rhombohedral AlBiO3, point defect N_i by the study of a defect (r2SCAN, against HSE06's band edges) → defect's formation energy in mid-gap, under the growth that favours it 5.95 eV, interstitial's formation energy in mid-gap, from its element 4.92 eV
SrMo2O4(AsO4)2 [P21/c] by DFT-r2SCAN → volume 14 Å³ per atom
Rh4GeAs3 [Pm], (001) surface by DFT-r2SCAN → surface energy 1.1 J/m²
NbSbO4 [Pna21] by DFT-HSE06 → computed least direct gap 3.82 eV; vs observed: band gap = 3.12 eV (powder)
Cs2NiO2 (001) [I4/mmm, tetragonal] by HSE06, as a correction to r2SCAN+U+rVV10 (remark: about 1.0 eV more on a face of like energy) → ionisation energy by HSE06 4.24 eV, electron affinity by HSE06 at the most stable face 0.06 eV
tephroite (manganese(II) orthosilicate) by r2SCAN+U+rVV10 → computed band gap 2.7 eV
Magnéli phase O11V6 (103) by r2SCAN+rVV10 → surface energy 1.2 J/m²
GaMg2N4P [Pc, monoclinic] by r2SCAN+rVV10 → density-of-states mass of the electrons 0.34 mₑ, density-of-states mass of the holes 1.71 mₑ, electrons' least distance to the next band, among the states near their edge 1.52 eV, electron mass in the lightest direction 0.34 mₑ, electron mass in the heaviest direction 0.36 mₑ, distance from the electrons' edge to the other spin's 0.00 eV
LaN3V (001) [P1, triclinic] by DFT-r2SCAN (remark: may be polar) → surface energy 1.2 J/m²
lithium gallium sulfide [Pna21, orthorhombic] by DFT-r2SCAN → electronic permittivity by r2SCAN 4.54
MnS4Sb2 [Pnma, orthorhombic] by DFT-HSE06 → computed band gap 1.6 eV; vs observed: MnS4Sb2 (phase not stated): band gap = 1.0 eV (600 to 750 K, thermal gap, electrical conductivity)
Mo12Na2O48Zn11 [P1, triclinic] by r2SCAN+U → bulk modulus 65 GPa